DFT results

Calculations on a neutral In vacancy in InAlN2 (R-3m) (28-atom cell) with TPSS (remark: doubtful: the moment doesn't fit the electron count, so bands are partly filled on this k-mesh) yield a total spin moment m$_{s}$ of the cell of 2.701 μ_B and a maximum local spin moment of 0.189 μ_B.
Calculations on delafossite CuO$_{2}$Rh(10$\bar{1}$0) (R$\bar{3}$m, rhombohedral) (film thickness 4.4 Å) with PBEsol yield a surface energy per unit area of 1.10 J/m2.
As measured, bulk ZnS0.5Te0.5 (alloy) has a band gap of 2.36 eV. Calculations on the (11-20) surface of Zn2STe (R3m) (6.1 Å film) with HSE06@PBE yield a theoretical electronic band gap of 2.58 eV.
With r2SCAN, we obtain for the (11-20) surface of Ga2Al3As4Sb (R3m) (4.1 Å film) an electron affinity χ of 3.66 eV.